DFT results

Within DFT-r2SCAN, YCo3Ni2 in P6/mmm is found to have a largest atomic moment of 1.87 μB, a magnetisation of 0.82 T, a size of the spin polarisation at Fermi level of 68 % and a lead of parallel spins over the best other order of 26 meV per magnetic atom. AgPd3S4 in No. 223 was studied in r²SCAN+rVV10 (remark: the magnetic order is undecided), where its largest atomic moment equals 0.05 μB, its magnetisation equals 0.02 T, its size of the spin polarisation at Fermi level equals 19 % and its lead of parallel spins over the best other order equals 2 meV per magnetic atom. Within DFT-r2SCAN, monoclinic Gd2W3O12 (remark: the magnetic order is undecided) is found to have a largest atomic moment of 6.88 μB, a magnetisation of 0.69 T and a lead of parallel spins over the best other order of 0.0 meV per magnetic atom. Within r²SCAN+U, Tb2V2O7 in No. 227 (remark: 4f moments left out) is found to have a largest atomic moment of 0.85 μB, a magnetisation of 0.18 T and a lead of parallel spins over the best other order of 6 meV per magnetic atom.